Simulation summary

transition-state theory on rev-vdW-DF2//r²SCAN+rVV10 run on methylated amorphous SiO2 (a model of SiOCH), with 2.8 Si-CH3 and 1.4 OH per nm², reaction O-H* + Ni(dmap)2 → O-Ni(dmap)* + Hdmap (Ni(dmap)2 = bis(1-dimethylamino-2-propoxo)nickel), 1.45 nm² cell, gas at 10 Pa (remark: not checked against measurements; one patch of a glass that a learned potential made; the slab may have a lower form) finished: Arrhenius activation energy for product desorption into the gas phase at 250 °C = 0.87 eV, log10[k_des(product) (s⁻¹)] at 250 °C = 11.1